When Zr5Ni3 [P4/mmm, No. 123] (at the lattice parameters of Ti5Ni3) is calculated with PBEsol, the minimum optical phonon frequency ω_min at the Γ point (imaginary modes negative) is 67.46 cm⁻¹.
When BaCdOS [P63mc, No. 186] is calculated with PET-OMAD-S+D3(BJ) (machine-learned potential), the minimum optical phonon frequency ω_min at the Γ point (imaginary modes negative) is 49.00 cm⁻¹, the average lattice thermal conductivity at 300 K is 3.697 W/mK, the in-plane (⊥ c) lattice thermal conductivity at 300 K is 3.957 W/mK, the phonon thermal conductivity along the c-axis at 300 K is 3.177 W/mK and the Tr(κL)/3 at 300 K with zero isotopic mass variance is 3.731 W/mK.
We ran GLLB-SC on CaCdSe2 [R-3m, No. 166] and found that its electron band mass is 0.17 m_e.
When In2Al5P7 [R3m, No. 160] is calculated with PBEsol, the aggregate shear-wave velocity VS is 3.596 km s⁻¹ and the Debye temperature from elastic constants is 427.2 K.
As measured, unstrained HfGe2 (Cmcm) has a band gap of 0 eV (a metal, no gap). When HfGe2 [Cmcm] (-4.5% biaxial strain in the (010) plane) is calculated with r²SCAN+SOC, the calculated E_gap is 0.00 eV.
We ran r²SCAN on Mg2Ni3PdAl2 [I4mm, No. 107] and found that its calculated density is 5.989 g/cc, its mean nearest-neighbour (NN) spacing is 2.524 Å, its unit cell dimension a is 4.114 Å, its c is 12.62 Å, its average distance from Ni to its 13 nearest neighbors is 2.701 Å and its average distance from Pd to its 13 nearest neighbors is 2.736 Å.
We ran HLE16 on Li2BeSi [F-43m, No. 216] and found that its calculated E_gap is 0.57 eV.
We ran vdW-DF-cx on NaSe [C2/m] (on the lattice of NaS) and found that its calculated smallest direct gap is 0.624 eV.
We ran PBEsol on Y2Se2Te [P-3m1] and found that its minimum optical phonon frequency ω_min at the Γ point (imaginary modes negative) is 76.89 cm⁻¹, its mean high-frequency relative permittivity is 9.217 and its orientationally averaged refractive index in the long-wavelength limit is 3.036.
When Hg2Zn3S3Se2 [R3m, No. 160] is calculated with PBEsol, the isotropic shear modulus μ (Hill approximation) is 22.53 GPa, the Young's modulus (Voigt–Reuss–Hill average) is 60.41 GPa, the elastic constant C11 is 89.71 GPa, the elastic constant C12 is 47.99 GPa, the elastic constant C13 is 43.87 GPa and the elastic constant C33 is 122.7 GPa.
When W2Al [I4/mcm, No. 140] is calculated with HSE06, the average volume per atom is 15.1 Å3/atom.
We ran r²SCAN on SrHfO3 [Cmcm, No. 63] (+1.5% biaxial strain parallel to (001)) and found that its average volume per atom is 13.8 Å3/atom.
When CdMgZnSSe2 [Cc, No. 9] (+1.5% axial strain along [010] at fixed cross-section) is calculated with PBEsol, the static dielectric constant ε0 is 9.2.
When unstrained NiTi (martensite, P21/m) is measured, the band gap is 0 eV (metallic, no gap). We ran PBEsol on NiTi [P21/m, No. 11] (uniaxial [100] strain of +2%) and found that its calculated E_gap is 0.00 eV.
We ran HSE06 on Be3MgSeTe3 [R3m] (-2.4% uniaxial strain along [0001]) and found that its unit cell dimension a is 4.035 Å, its c is 39.40 Å, its calculated density is 4.601 g/cc, its mean nearest-neighbour (NN) spacing is 2.382 Å, its minimum first-shell coordination distance d_min of Mg is 2.652 Å and its maximum distance from Mg to its first-shell neighbors is 2.737 Å.
We ran HSE06 on Ga2AlPAs2 [P3m1, No. 156] (under an applied pressure of 2 GPa) and found that its calculated E_gap is 1.90 eV.
When In2Bi2Se5 [P-3m1, No. 164] (-4.5% biaxial strain parallel to (0001)) is calculated with rVV10 (remark: without LO-TO splitting), the top zone-centre optical mode is 174 cm⁻¹.
When K5AuI4 [I4/mmm] is calculated with r²SCAN (remark: without LO-TO splitting), the top zone-centre optical mode is 130 cm⁻¹.
When Ti2TaW3 [Cmmm, No. 65] is calculated with PET-OMAD-S (machine-learned potential), the average volume per atom is 15.9 Å3/atom.
When α-ThSi2-type LaSi2 [I41/amd] is calculated with PBEsol, the minimum optical phonon frequency ω_min at the Γ point (imaginary modes negative) is 112.8 cm⁻¹.
We ran OFR2 on KSrHf2O6 [P4/mmm] and found that its average volume per atom is 13.9 Å3/atom.
We ran HSE06 on YAgOTe [R-3m, No. 166] and found that its calculated E_gap is 0.84 eV.
When SiO2 [P6322, No. 182] (uniaxial [0001] strain of +2.4%) is calculated with AM05, the minimum optical phonon frequency ω_min at the Γ point (imaginary modes negative) is 38.73 cm⁻¹.
When CdHg3STe3 [Amm2, No. 38] ((001) plane strained biaxially by +1.6%, remaining dimensions unchanged) is calculated with PBEsol, the minimum optical phonon frequency ω_min at the Γ point (imaginary modes negative) is 18.50 cm⁻¹.
When MgAl2HfO6 [R3] is calculated with PBEsol, the calculated density is 6.025 g/cc, the mean nearest-neighbour (NN) spacing is 1.908 Å, the unit cell dimension a is 5.040 Å, the c is 13.26 Å and the mean distance between the aluminum site and the 6 closest atoms is 1.930 Å.
When Rb3YBr6 [R-3, No. 148] is calculated with r²SCAN, the calculated E_gap is 5.03 eV.
When Sc2AsPSe8 [P1] is calculated with HSE06+D3(BJ), the calculated E_gap is 0.87 eV.
We ran PBEsol on TlK2InCl4 [P2/m] and found that its electron band mass is 0.47 m_e.
When W2P3 [P-6m2] is calculated with PET-MAD-S 1.6 (machine-learned potential), the elastic constant C44 is 113.1 GPa, the νH is 0.256, the longitudinal sound velocity vl (polycrystalline) is 5.852 km s⁻¹, the aggregate shear-wave velocity VS is 3.353 km s⁻¹ and the Debye temperature from elastic constants is 444.1 K.
We ran HSE06 on Co2PdAl3 [P4/mmm] and found that its calculated E_gap is 0.00 eV.
We ran OFR2 on LaInAl3 [I4mm, No. 107] and found that its average volume per atom is 22.2 Å3/atom.
We ran r²SCAN+rVV10 on NiAu2In4 [R-3m, No. 166] and found that its formation energy per atom is -0.21 eV atom⁻¹.